{"compound": "phosphorus at the Σ11 [1-10](113) symmetrical tilt grain boundary in body-centered cubic molybdenum", "system": "boundary loaded with 1.01 solute atoms per nm²", "method": "RPBE", "remark": "the same calculation in r2SCAN missed its lab check", "solute segregation energy from its most stable site in bulk Mo to the most favourable segregation site (negative for exothermic segregation) [eV]": -2.02}
{"compound": "reaction Ru(CH2CHCH2)2(cod)* + O* → Ru(CH2CHCH2)2* + cyclo[CH(O)CH2CH2CHCHCH2CH2CH]* on Ru(0001) precovered with 7.5 O per nm²", "system": "1.59 nm² cell, cod: 1,5-cyclooctadiene", "method": "harmonic transition-state theory on r2SCAN+rVV10//rev-vdW-DF2", "remark": "the same calculation in rev-vdW-DF2 missed its lab check on clean surfaces' barriers; only an estimate, as no saddle converged; may be too fast, as any rise to the separated fragments isn't counted", "log10 k_fwd (s⁻¹ per site, unit coverages) at 200 °C": -21.9, "log10 k_fwd (s⁻¹ per site, unit coverages) at 300 °C": -15.5, "log10 k_fwd (s⁻¹ per site, unit coverages) at 400 °C": -11.0}
{"compound": "ferroelectric Pca2_1 HfO2(111) film sandwiched between Ru(0001) electrodes under short-circuit conditions", "system": "6 cation planes thick, hcp Ru strained to fit the film, abrupt single-domain model, polarization counted from cubic fluorite, with 1/2 N added for each outermost cation at its top interface, polarized away from the top interface, at the interface that the polarization points away from", "method": "r2SCAN+rVV10", "remark": "not checked against measurements", "max. height of film O above the film's terminating cation layer [Å]": 1.34}
{"compound": "pristine (110) facet of Ta", "system": "ordered monolayer of the phosphonic acid C12H11O3P (R-PO(OH)2 → RPO3H* + ½ H2, R = biphenyl-4-yl), packing density 4.35 molecules/nm², 2 per supercell", "method": "r2SCAN+rVV10 on rev-vdW-DF2 geometries", "remark": "not checked against measurements", "reaction energy per molecule relative to the uncoated surface and gas-phase molecules (negative = favorable) [eV]": -3.79, "WF of the uncoated surface [eV]": 5.00}
{"compound": "W_Hf near the a-HfO2/monolayer WSe2 interface", "system": "within a-HfO2, 3.4 Å beyond interface 1, first shell of 6 O", "method": "HSE06+D3(BJ)", "remark": "one site in one model", "total spin magnetisation in charge state -2 [μ_B]": 0.00, "shortest bond length of the W atom, to O, charge state -2 [Å]": 2.038, "net atomic charge on the W atom from IAO population analysis, charge state -2 [e]": 1.24}
{"compound": "4-layer GaSe stack with AbbA BaaB AbbA BaaB stacking", "system": "sites labeled bottom to top, uppercase for anions and lowercase for cations", "method": "rev-vdW-DF2", "remark": "not checked against measurements", "VBM relative to the vacuum level above [eV]": -5.451, "conduction-band minimum (CBM) measured from the upper-surface vacuum level [eV]": -4.401}
{"compound": "clean θ-TaN(0001) (Ta-terminated)", "system": "ordered monolayer of the carboxylic acid C19H38O2 (R-COOH → RCOO* + ½ H2, R = octadecyl), packing density 5.38 molecules/nm², 2 per supercell", "method": "r2SCAN+rVV10 on rev-vdW-DF2 geometries", "remark": "not checked against measurements", "WF of the uncoated surface [eV]": 5.24}
{"compound": "zircon-type HfSiO4", "system": "defect pair of a substitutional phosphorus impurity at the silicon site and a vacancy on the silicon sublattice, q = -3", "method": "DFT (r2SCAN)", "remark": "such values missed their lab check", "O 1s binding energy shift relative to defect-free bulk in the initial-state approximation (single atom 3.0 Å from the defect centre) [eV]": -2.48, "O 1s binding energy shift relative to defect-free bulk in the initial-state approximation (single atom 3.2 Å from the defect centre) [eV]": 0.20, "O 1s binding energy shift relative to defect-free bulk in the initial-state approximation (single atom 3.5 Å from the defect centre) [eV]": 0.32, "O 1s binding energy shift relative to defect-free bulk in the initial-state approximation (single atom 4.2 Å from the defect centre) [eV]": -2.46, "O 1s binding energy shift relative to defect-free bulk in the initial-state approximation (single atom 4.7 Å from the defect centre) [eV]": 0.33}
{"compound": "bare β-Si3N4 (10-10) surface", "system": "N atom (bonded to 2 C and Hf; one of 2 alike) of intact adsorbed Hf(NMe2)4, coverage = 0.76/nm2", "method": "HSE06 ΔSCF on r2SCAN+rVV10 geometries", "remark": "its lab check passed, but had no case like this; at best metastable, as a reacted form is lower; a bond of the surface opens", "N 1s binding energy (referenced to the vacuum level of the adsorbate-free surface, calibrated to one measured line) [eV]": 404.57, "N 1s relative binding energy (substrate line set to zero) [eV]": 0.98}
{"compound": "BN", "space_group": "F-43m, #216", "system": "substitutional titanium impurity at the boron site, net spin moment: 0 μB for charge +1, 1 μB for charge 0", "method": "HSE06 + one-dimensional multiphonon theory", "remark": "from an extrapolated curve; other routes probably dominate; such values missed their lab check badly, and real capture can be far faster", "σ_n (direct multiphonon, 300 K, q = +1) [cm²]": 5.8e-23, "σ_n (direct multiphonon, 150 K, q = +1) [cm²]": 1e-22, "σ_n (direct multiphonon, 450 K, q = +1) [cm²]": 5.9e-23, "electron capture coefficient C_n at 300 K by direct multiphonon capture, initial charge state +1 [cm³/s]": 1.1e-15, "local Arrhenius activation energy of the electron-capture cross-section σ_n at about 300 K, trap charge +1 before capture [eV]": -0.01}
{"compound": "Ta2AlC", "space_group": "P63/mmc", "system": "Si migration by the vacancy mechanism, on Al's site, paired with a vacancy of Al", "method": "DFT (r2SCAN)", "remark": "this method missed its lab check", "E_a for diffusion at constant c_v [eV]": 0.51}
{"compound": "bare TiO2 anatase (101) surface", "system": "surface Ti atom (bonded to 5 O and H, and to C of the adsorbate; 0.7 Å below the adsorbate-free surface's top heavy atom) beside intact adsorbed AlEt3, coverage = 0.86/nm2", "method": "r2SCAN on r2SCAN+rVV10 geometries", "remark": "at best metastable, as a reacted form is lower; less sure, as electrons probably drifted into a level that the hole pulls down", "Bader atomic charge q(Ti) in the core-hole final state, hole charge counted [e]": 2.00}
{"compound": "amorphous In-Zn mixed oxide with a molar In-to-Zn ratio of 2:1", "system": "In atom (bonded to 5 O at 2.07 to 2.23 Å) (the higher in coupling of 2 such), sample 5, generated by quenching, no defect introduced", "method": "r2SCAN with semicore states", "remark": "such values missed their lab check, which had only other elements; a learned potential made the glass", "nuclear quadrupole interaction constant C_Q(¹¹⁵In) [MHz]": -233}
{"compound": "TaN/o-Hf0.5Zr0.5O2/TaN stack in short circuit ((001)-oriented Pca2_1 film, Ta-terminated (111) electrodes)", "system": "8 cation planes thick, ordered alloy, rock-salt TaN strained to fit the film, abrupt single-domain model, polarization counted from cubic fluorite, with 1 O added for each outermost cation at its top interface, polarized toward the top interface", "method": "LDA on r2SCAN+rVV10 geometries", "remark": "the same calculation in HSE06 missed its lab check; an electrode reconstructed", "electron injection barrier at the electrode from which the polarization points away [eV]": 0.79, "Schottky barrier for electrons Φ_Bn (P toward the contact) [eV]": 0.61, "Schottky barrier for holes Φ_Bp (P away from the contact) [eV]": 3.22, "hole Schottky barrier height with polarization pointing toward the interface [eV]": 3.40}
{"compound": "Pmc21 MgZnO2 doped with 2.6×10^21 cm^-3 Nb on Zn sites (12.5% substitution)", "system": "ordered alloy, periodic array of neutral dopants, at the undoped r2SCAN lattice, site symmetry m", "method": "DFT (r2SCAN)", "remark": "not checked against measurements; the host is distorted throughout the cell; another form is close in energy, and other methods may prefer it", "average linear lattice expansion if the cell were free to relax [%]": 1.096, "relaxed-cell strain along a [%]": -0.307, "relative change in the b lattice constant if the cell were allowed to relax [%]": 0.220, "fractional change in the c lattice constant if the supercell were relaxed [%]": 3.377, "lattice strain Δa/a_0 normalised by the number of dopant atoms per unit volume [Å3]": 4.14, "theoretical E_g(strained) − E_g(unstrained) for the dopant-induced lattice strain alone [eV]": -0.155}
{"compound": "Mo3Si", "space_group": "Pm-3n, #223", "system": "indium diffusion by exchange with a vacancy, substitutional on the Mo site, paired with a Mo vacancy, chemical potentials limited by the elemental phases or spontaneous vacancy formation, competing compounds neglected", "method": "optB86b-vdW on r2SCAN geometries", "remark": "the same calculation in r2SCAN missed its lab check; an upper bound; diffusion in real samples may be far faster", "activation energy for diffusion including vacancy formation in the molybdenum-rich limit [eV]": 3.85, "activation energy for diffusion including vacancy formation in the silicon-rich limit [eV]": 3.44}